Simulation summary

| Formula | Space group | Theory | Remark | Result |
|---|---|---|---|---|
| K2CeNp2S6 | C2/m | r²SCAN+rVV10 | - | formation energy -1.98 eV/atom |
| NpAuPb2O8 | C2/m | r2SCAN | - | net magnetic moment 0.09 μB/atom |
| C11H15N3O4S | P-1 | r²SCAN+rVV10 | - | energy above hull 306 meV/atom; cohesive energy 4.57 eV/atom; density 1.50 g/cm³ |
| K2Cu(SO4)Cl2 | Pnma | r²SCAN+U | - | site moments (Cu) 0.64 μB |
| Ti2Pr2O5S2 | I4/mmm | HSE06 | 4f levels left out | computed least direct gap 2.05 eV |
| C11H8CdClN3S | P-1 | r²SCAN+rVV10 | - | field gradient Vzz (Cd) -4.07 ×10²¹ V/m²; field gradient's asymmetry (Cd) 0.93; field gradient Vzz (S) 21.3 ×10²¹ V/m²; field gradient's asymmetry (S) 0.22; quadrupole coupling size (S) 35.7 MHz; highest NQR line (S) 18.0 MHz |
| Ga5NiSc6 | Cmmm | r2SCAN | - | states at the Fermi level 0.48 per eV per atom |
| Ru5CrSc2B2 | P4/mbm | r2SCAN | - | states at the Fermi level per eV per atom of its element (Sc 3d) 0.30; states at the Fermi level per eV per atom of its element (Cr 3d) 0.64; states at the Fermi level per eV per atom of its element (Ru 4d) 0.77; states at the Fermi level per eV per atom of its element (B 2p) 0.19 |
| Ga2TeS4 | I4/m | r²SCAN+rVV10 shifted to the HSE06 gap | - | refractive index at 589 nm (across c) 3.16; refractive index at 589 nm (along c) 2.50 |
| TaAg2CsS4 | Ama2 | HSE06 | - | computed least direct gap 3.19 eV; computed band gap with spin-orbit coupling 3.07 eV; computed least direct gap with spin-orbit coupling 3.16 eV |
| Ti5P2Te4 | R-3m | r²SCAN+rVV10 | - | states at the Fermi level per eV per atom of its element (Ti 3d) 0.62; states at the Fermi level per eV per atom of its element (P 3p) 0.036; states at the Fermi level per eV per atom of its element (Te 5s) 0.007; states at the Fermi level per eV per atom of its element (Te 5p) 0.10 |
| NpCaRb2Te4 | P2/m | r²SCAN+rVV10 | - | distance to the next valence band of its spin 0.20 eV |